{"compound": "Ir4Rh3", "space_group": "Fmmm", "method": "r²SCAN", "theoretical bandgap [eV]": 0.0}
{"compound": "YZrB4(11-20)", "space_group": "P6/mmm, #191", "system": "9.6 Å thick film", "method": "r²SCAN", "γ_surf [J m-2]": 2.9}
{"compound": "Au3Sn2Sb2", "space_group": "C2/m", "system": "(110) surface, 8.1 Å film", "method": "vdW-DF3-opt1", "electronic density of states near the Fermi level (within about 0.2 eV) [states/eV per atom]": 0.445}
{"compound": "HfCoSi(010)", "space_group": "Pnma, #62", "system": "3.8 Å thick film", "method": "r2SCAN+rVV10", "γ_surf [J m-2]": 2.8}
{"compound": "tetragonal perovskite CsSrCl3(100)", "system": "7.8 Å thick film", "method": "r2SCAN+D3(BJ)", "electron affinity (EA) [eV]": 1.4}
{"compound": "Au7Cu2", "space_group": "P-62m, #189", "method": "r²SCAN", "remark": "doubtful", "electronic density of states near the Fermi level (within about 0.4 eV) [states/eV per atom]": 0.293}
{"compound": "TiIrCuAl", "space_group": "F-43m, #216", "system": "neutral antisite titanium on the aluminum sublattice (Ti(Al)), 32-atom simulation cell", "method": "r²SCAN", "mean radial shift ⟨Δr⟩ of the defect's first neighbours (negative if inward) [angstrom]": -0.006, "maximum displacement of a host atom from its unrelaxed position [angstrom]": 0.070}
{"compound": "IrCo", "space_group": "P-6m2", "method": "r²SCAN", "cell parameter a [angstrom]": 2.666, "unit-cell edge length c [angstrom]": 4.187, "mass density [g/cc]": 16.18, "mean distance to the closest neighbouring atom [angstrom]": 2.598, "shortest interatomic distance [angstrom]": 2.598}
{"compound": "Zr2PbC", "space_group": "P63/mmc", "system": "neutral C vacancy, 32-atom cell", "method": "HISS", "electronic density of states near the Fermi level (within about 0.4 eV) [states/eV per atom]": 0.409}
{"compound": "HfAu5(100)", "space_group": "C2/m, #12", "system": "13.2 Å thick film", "method": "GGA-PBEsol", "work function [eV]": 5.1}
{"compound": "Fe3Co7Pd2", "space_group": "Pmmm", "system": "neutral H interstitial, 36-atom cell", "method": "GGA-PBEsol", "remark": "doubtful: two programs disagree under PBEsol", "largest single-site spin moment (m_max) [μ_B]": 2.754}
{"compound": "La5Sn3O", "space_group": "P6_3/mcm, #193", "system": "carbon atom occupying an oxygen lattice site (C(O)), substitution level 1/4", "method": "TM", "electronic density of states near the Fermi level (within about 0.4 eV) [states/eV per atom]": 0.648}